DFT results

crystal	symmetry	theory	result
orthorhombic Sr3In4Pb	Cmcm	r2SCAN	phonon-limited resistivity at 300 K along the best direction in r2SCAN 44.97 μΩ cm
Y6BeSe5	C2/m	r2SCAN	phonon-limited resistivity at 300 K along the best direction in r2SCAN 29.31 μΩ cm
monoclinic Sc8As4S3	C2/m	r2SCAN	phonon-limited resistivity at 300 K along the best direction in r2SCAN 42.42 μΩ cm
monoclinic La5Ru2	C2/c	r2SCAN	phonon-limited resistivity at 300 K along the best direction in r2SCAN 215.50 μΩ cm; ratio of the highest to the lowest resistivity by direction in r2SCAN 1.57; phonon-limited resistivity at 77 K by Ziman's formula in r2SCAN 63.48 μΩ cm; rise of the phonon-limited resistivity with temperature at 300 K in r2SCAN 0.339 % per K; Drude lifetime of the electrons at 300 K in r2SCAN 4.5 fs; plasma energy in r2SCAN 1.97 eV
monoclinic NbPd2Te3	P2_1/m	r2SCAN	phonon-limited resistivity at 300 K along the best direction in r2SCAN 62.11 μΩ cm
Ti3WMo2B4	Amm2	r2SCAN	phonon-limited resistivity at 300 K along the best direction in r2SCAN 9.65 μΩ cm